Task: estimate the HSE06+D3(BJ) result for a Se-for-I substitution (site 1 of 2) in I$_{2}$O$_{15}$S$_{4}$ (#1) (25% Se doping).
Answer: calculated energy separation between the highest filled and lowest empty states 2.098 eV and net spin magnetisation per cell 1 μ_B

Q: What does HSE06 hybrid DFT give for AlGeSc (#139)?
A: The calculated E$_{gap}$ is 0.00 eV.

Q: What does EV93 give for Fe$_{5}$Si (#164)?
A: The magnetic moment per atom is 1.67 μB/atom.

Q: What does r2SCAN+SOC give for SnTe (#164)?
A: The average DOS within approximately ±0.4 eV of the Fermi level is 0.191 states/eV per atom.

Task: estimate the r2SCAN+rVV10 result for the (100) face of O$_{3}$SrTc (#12) (12.2-Å-thick slab).
Answer: ionization potential (IP) 3.63 eV

Q: What does SCAN give for a neutral Cd vacancy (site 3 of 3) in Cd$_{3}$CsLiO$_{4}$ (#8) (periodic cell with 27 atoms)?
A: The net spin magnetisation per cell is 2 μ_B and the largest atomic spin magnetic moment is 0.267 μ_B.

Q: What does r2SCAN meta-GGA give for the (10-10) surface of HfTiGe (P-62m) (6.1 Å film)?
A: The nearest-neighbor distance averaged over all atoms is 2.662 Å, the film thickness (nucleus to nucleus) is 4.583 Å and the minimum atomic pair distance r$_{min}$ is 2.583 Å.

Task: estimate the r2SCAN meta-GGA result for the (100) surface of ScRhCuSi2 (I-4m2) (3.8 Å film).
Answer: γ$_{surf}$ 1.74 J m⁻²

Q: What does OFR2 give for a Cu-for-Au substitution in AuC$_{2}$SiTa$_{4}$ (#187) (1 out of 4) (remark: doubtful: it includes the strain energy of another functional's geometry)?
A: The substitution energy is 0.83 eV.

Q: What does r2SCAN meta-GGA give for a S-for-O substitution (site 12 of 13) in O$_{13}$Ta$_{3}$V$_{3}$ (#8) (1 out of 26)?
A: The substitution energy is 4.70 eV.

Q: What does HSE06 hybrid DFT give for a neutral Zn vacancy in P$_{2}$SrZn$_{2}$ (#164) (30-atom supercell, elemental reference states) (remark: doubtful: it includes the strain energy of another functional's geometry)?
A: The energy of formation is 3.27 eV.

Q: What does vdW-DF3-opt1 give for the (001) face of Ir$_{2}$Ni (#139) (10.8-Å-thick slab)?
A: The E$_{vac}$ − E$_{F}$ is 5.88 eV.